HSE06 gives Sn substituting for Al in RuNiGaAl (space group Pmmm) (25% Sn) an electronic DOS in a window of about ±0.4 eV centered on the Fermi energy of 0.277 states/eV per atom. LDA gives Cu1 Sb1 Sn1 (space group P3m1, No. 156) an electronic DOS in a window of about ±0.4 eV centered on the Fermi energy of 0.407 states/eV per atom. MS-PBEl predicts that a Sb-on-As substitution in ordered AlP0.5As0.5 (space group R-3m, No. 166) (25% Sb substitution) has an electronic DOS in a window of about ±0.4 eV centered on the Fermi energy of 0.261 states/eV per atom. LDA gives Mg2 Sn5 (space group P4/mbm, No. 127) (remark: doubtful) an electronic DOS in a window of about ±0.4 eV centered on the Fermi energy of 0.467 states/eV per atom. HSE06 gives a Zn-on-In substitution in Cu1 In1 La1 (space group P31m, No. 157) (1/9 substitution) an electronic DOS in a window of about ±0.4 eV centered on the Fermi energy of 0.541 states/eV per atom. mBEEF predicts that a neutral B interstitial in Ca2Pd4PAs3 (space group P-4m2) (40-atom cell) has an electronic DOS in a window of about ±0.4 eV centered on the Fermi energy of 0.363 states/eV per atom. PBEsol predicts that ZrHfTa3Co (space group I4/mmm) has an electronic DOS in a window of about ±0.4 eV centered on the Fermi energy of 1.103 states/eV per atom and a ZrHf4Co–ZrTa4Co mixing energy (P4/mmm endmembers as reference) of 8.607 meV/atom. PBEsol+SOC gives the neutral U vacancy in Ir1 Si3 U1 (space group I4mm, No. 107) (calculated in a cell of 25 atoms) (remark: doubtful) an electronic DOS in a window of about ±0.4 eV centered on the Fermi energy of 1.040 states/eV per atom, a total spin magnetic moment of the cell of 5.316 Bohr magnetons, a highest spin magnetic moment among all atomic sites of 1.271 Bohr magnetons and a maximum magnitude of the site-projected orbital moment of 1.820 Bohr magnetons.